First-principles data

SrCa3O4 (Pm-3m), (210) surface / r²SCAN / surface energy: 1.10 J/m2
tetragonal Pt4Fe3 (I4/mmm) / r²SCAN / shear modulus: 69 GPa / Young's modulus: 188 GPa
monoclinic VReOF5·4H2O (P21) / r2SCAN+U+rVV10 / bulk modulus: 36 GPa
cubic MoSBr (F-43m) / r²SCAN / net magnetic moment: 0.00 μB/atom
rhombohedral NbTaLi2O6 (R3), missing Li atom / the study of a defect (r2SCAN, against HSE06's band edges) / defect's formation energy in mid-gap, under the growth that favours it: 0.59 eV
tetragonal TiGeO4 (P-421m) / HSE06 / calculated band gap: 3.27 eV
NbZn5 (Cmmm), (010) surface / r²SCAN / work function: 3.34 eV
Ba3CrO6 (Cmc21) / HSE06 / calculated least direct gap: 1.87 eV
delafossite YCuO2 (R-3m) / TASK / calculated excess of the least direct gap over the band gap in TASK: 0.08 eV
chalcopyrite Ga0.5Al0.5As / r²SCAN / static permittivity that screens a point charge: 11.7
monoclinic CdCu2SiSe3S (Cm) / derived from HSE06, and from the study of doping limits (r2SCAN, against HSE06's band edges) / span between the two doping limits: 0.79 eV
tetragonal Zn2HgMgS4 (I-42m) / r2SCAN+rVV10 / net magnetic moment: 0.00 μB/atom
hexagonal Y3Ca (P-6m2) / r²SCAN (remark: the magnetic order is undecided) / net magnetic moment: 0.06 μB/atom
(111) L21 SnPd2Y surface / r²SCAN / surface energy: 1.25 J/m2
Mg2Ge3O8 (R-3m) / r²SCAN / net magnetic moment: 0.00 μB/atom
trigonal InGeO3 (P-31m) / r²SCAN / density: 5.35 g/cm³ / energy above competing phases: 84 meV/atom / cohesive energy: 4.60 eV/atom
(210) orthorhombic GaSrAs surface (Pnma) / r²SCAN (remark: on (210), N next to Ga and Sr, H to As and Sr) / barrier to splitting adsorbed NH3 in r2SCAN: 1.13 eV / barrier to splitting gaseous NH3 in r2SCAN: 0.32 eV / transition-state energy for splitting NH3 in r2SCAN: 0.325 eV
rhombohedral ordered Hg0.5Zn0.5S (R3m) / HSE06+D3 / calculated least direct gap: 1.49 eV / calculated band gap with spin-orbit coupling: 1.48 eV / density: 6.25 g/cm³ / energy above competing phases: 36 meV/atom
orthorhombic Sn3CoFe2 (Cmmm), interstitial O / r²SCAN / volume that one added O atom takes up: 2.4 Å³ / change of the cell's net moment with one O atom added: -0.85 μB
pyrochlore Sn2Lu2O7 / r2SCAN+rVV10 / volume: 12.3 Å³/atom
Mg2ZrO4 (Pbam) / r²SCAN / density: 4.23 g/cm³ / energy above competing phases: 120 meV/atom / cohesive energy: 6.11 eV/atom
ErSeBr (Pmmn) / the study of doping limits (r2SCAN+rVV10, against HSE06's band edges) / n-type doping limit below the conduction-band bottom: -0.46 eV / p-type doping limit above the valence-band top: 0.58 eV
hexagonal ZrHf5N6 (P63/mmc) / r²SCAN / density: 12.62 g/cm³ / energy above competing phases: 0 meV/atom / cohesive energy: 7.45 eV/atom / states at Fermi level: 0.08 per eV per atom
rhombohedral TiUNa2O6 (R3) / HSE06 / calculated least direct gap: 4.10 eV